First-principles data

formula  system  theory  remark  log10 of the forward rate constant in s⁻¹ (200 °C)  log10 of the forward rate constant in s⁻¹ (300 °C)  log10 of the forward rate constant in s⁻¹ (400 °C)  log10 of the backward rate constant in s⁻¹ (300 °C, per site at unit coverages)
dissociation of Al(acac)* into Al* and acac* on Ru(101̄5)  acac: acetylacetonate  harmonic transition-state theory on RPBE//rev-vdW-DF2  the barrier may be too low, as DFT didn't follow the whole path  0.8  2.9  4.4  5.5